Compound	Space group	Case	Method	Remark	Result
hydrogen interstitial defect in amorphous In-Ga-Zn oxide of metal composition In:Ga:Zn = 1:3:2	-	EF at CBM, ½H2 as reference state, 168-atom structure no. 3	r2SCAN meta-GGA	a learned potential made the glass; the activation energy is too high, to judge by measurements	formation plus migration energy for long-range diffusion, from the lowest-energy site, charge state +1 0.30 eV
GeSi3	P-4m2	Nb on Si's site, an ordered alloy, on the 2g site with 2 Si + 2 Ge neighbours at a mean 2.38 Å	r²SCAN with HSE06 band edges	a charge may not be stable; unreliable, as a larger cell changes the relaxation energy greatly; this method missed its lab check on levels	reorganisation energy λ for electron capture by a centre of charge +1 0.34 eV; average phonon energy ⟨ħω⟩ for electron trapping at a defect of charge +1 17 meV
amorphous InGaZnO4 surface carrying 6.9 × 10¹⁴ OH/cm²	-	band of the O-H stretch of weakly hydrogen-bonded OH bonded to Ga (one mode per cell) at the reacting site before the step O-H* + WF6 → O-WF5* + HF, 1.2 nm² surface cell	r²SCAN+rVV10	such values missed their lab check in r2SCAN+rVV10; one small patch, and a learned potential made the glass; rough for a hydrogen-bonded group	anharmonic vibrational frequency in the Morse approximation 3491 cm-1
bare GaN(10-10) surface	-	surface Ga atom (bonded to 3 N, and to N of the adsorbate; 0.1 Å below the adsorbate-free surface's top heavy atom) beside intact adsorbed HNMe2, surface concentration Γ = 1.01 nm⁻²	PBEsol ΔSCF on r²SCAN+rVV10 geometries	its lab check passed, but had no case like this	ΔBE(Ga 2p3/2) vs. the substrate peak 0.21 eV
amorphous Ga-Zn oxide (Ga:Zn = 1:2)	-	O atom (bonded to 2 Ga and 1 Zn; 2.75 Å from the defect) at an O vacancy holding one H (charge -1; as H on metal; the missing O was bonded to 2 Ga and 1 Zn; nearest metals Zn at 1.8 Å, Ga at 1.9 Å, Ga at 2.1 Å, Zn at 2.7 Å and Ga at 3.4 Å)	LAK on r²SCAN geometries	such values missed their lab check; a learned potential made the glass; metals trap two of the electrons, and in HSE06 such forms are almost never as stable as charge +1	¹⁷O quadrupole coupling C_Q (eQV_zz/h) 4.23 MHz
clean Rh(111) surface	-	surface Rh atom (bonded to 9 Rh, and to Si of the adsorbate; 0.1 Å above the adsorbate-free surface's top heavy atom) beside the adsorbed product of the step SiCl4 → SiCl3* + Cl*, surface concentration Γ = 1.01 nm⁻²	r²SCAN ΔSCF on r²SCAN+rVV10 geometries	its lab check passed, but had no case like this; the product may have lower forms	Rh 3d5/2 binding energy (referenced to the Fermi level, calibrated to one measured line) 307.20 eV; ΔBE(Rh 3d5/2) vs. the substrate peak -0.02 eV; initial-state component of the Rh 3d5/2 binding energy shift with respect to the substrate line -0.35 eV; final-state (screening) contribution to the Rh 3d5/2 binding energy shift from the substrate line 0.33 eV
β-Ga2O3	C2/m, no. 12	vacancy–Zr defect pair (V(Ga)–Zr(Ga)), Ga sites: CN = 4 to O, d_avg = 1.84 Å, and CN = 4 to O, d_avg = 1.84 Å, M = 1 μB (q = -1), 0 μB (q = -2), metastable at q = -1	DD-r²SCAN	it has rearranged away from the named sites; one charge is never the lowest (negative U)	ε(−/2−) − Ev 2.29 eV; Ec − ε(−/2−) 3.25 eV
monoclinic HfO2	-	F–Nb defect pair (F(i)–Nb(Hf)), charge -1, spin 1/2, about C1 symmetry, nucleus: Hf with 7 O at 2.04 to 2.26 Å, 3.44 Å from the atom with the most spin	HSE06 hybrid DFT	-	spin density integrated over the atom's Voronoi cell 0.004 electrons; d-orbital spin population in the atom's PAW sphere 0.003 electrons